DFT results

DFT-LDA run on hexagonal ordered In0.5Ga0.5Se (P63mc) (remark: without LO-TO splitting) finished: top zone-centre optical mode = 276 cm⁻¹
PET-OMat-S (machine-learned potential) run on rhombohedral ordered Sn0.5Ge0.25Si0.25 (R3m) (remark: without LO-TO splitting) finished: top zone-centre optical mode = 311 cm⁻¹
GGA-PBE run on BaSrF4 (R-3m) (remark: without LO-TO splitting) finished: top zone-centre optical mode = 289 cm⁻¹
GGA-PBEsol run on hexagonal ordered W0.25Mo0.75N (P-6m2) (remark: without LO-TO splitting) finished: top zone-centre optical mode = 632 cm⁻¹
MACE-MPA-0 (machine-learned potential) run on Ag2CuSn (Pm) (remark: without LO-TO splitting) finished: top zone-centre optical mode = 152 cm⁻¹
GGA-PBE run on trigonal PbSn2SSe2 (P-3m1) (remark: without LO-TO splitting) finished: top zone-centre optical mode = 194 cm⁻¹
PET-MAD-S 1.6+D3(BJ) (machine-learned potential) run on monoclinic ordered Sn0.5Ge0.5S2 (P2/m) (remark: without LO-TO splitting) finished: top zone-centre optical mode = 379 cm⁻¹
GGA-PBE run on hexagonal PdNi (P-6m2) (remark: without LO-TO splitting) finished: top zone-centre optical mode = 241 cm⁻¹
GGA-PBEsol run on rhombohedral In3Ga2P3As2 (R3m) (remark: without LO-TO splitting) finished: top zone-centre optical mode = 358 cm⁻¹
GGA-PBEsol run on orthorhombic AuCuSn8 (C222) (remark: without LO-TO splitting) finished: top zone-centre optical mode = 156 cm⁻¹
GGA-PBEsol run on YScAl2N4 (R-3m) (remark: without LO-TO splitting) finished: top zone-centre optical mode = 709 cm⁻¹
GGA-PBE run on monoclinic ordered In0.75Ga0.25Sb (Cm) (remark: without LO-TO splitting) finished: top zone-centre optical mode = 192 cm⁻¹
PET-OMat-S (machine-learned potential) run on HfZrNi2Sn2 (R3m) (remark: without LO-TO splitting) finished: top zone-centre optical mode = 224 cm⁻¹
PET-OMat-S (machine-learned potential) run on WTiO4 (Imm2) (remark: without LO-TO splitting) finished: top zone-centre optical mode = 894 cm⁻¹
PET-OMAD-S (machine-learned potential) run on orthorhombic ordered Si1.5Ge0.5C (C2221) (remark: without LO-TO splitting) finished: top zone-centre optical mode = 731 cm⁻¹
GGA-PBE run on AgPb (Pm-3m) (remark: without LO-TO splitting) finished: top zone-centre optical mode = 73 cm⁻¹
GGA-PBE run on orthorhombic HfNF (Pmn21) (remark: without LO-TO splitting) finished: top zone-centre optical mode = 860 cm⁻¹
GGA-PBE run on monoclinic Sc5AlN6 (C2/m) (remark: without LO-TO splitting) finished: top zone-centre optical mode = 656 cm⁻¹
PET-MAD-S 1.6+D3(BJ) (machine-learned potential) run on trigonal ordered InTe0.5Se0.5 (P3m1) (remark: without LO-TO splitting) finished: top zone-centre optical mode = 219 cm⁻¹
MACE-MPA-0 (machine-learned potential) run on PtPdSi2 (P21/m) (remark: without LO-TO splitting) finished: top zone-centre optical mode = 349 cm⁻¹
PET-OMAD-S (machine-learned potential) run on orthorhombic Ta2NbCN2 (Amm2) (remark: without LO-TO splitting) finished: top zone-centre optical mode = 762 cm⁻¹
PET-OMAD-S (machine-learned potential) run on NbMo2 (Fmmm) (remark: without LO-TO splitting) finished: top zone-centre optical mode = 227 cm⁻¹
GGA-PBE run on rhombohedral Li3InGa (R3m) (remark: without LO-TO splitting) finished: top zone-centre optical mode = 361 cm⁻¹
GGA-PBE run on ZnTiO3 (Pna21) (remark: without LO-TO splitting) finished: top zone-centre optical mode = 750 cm⁻¹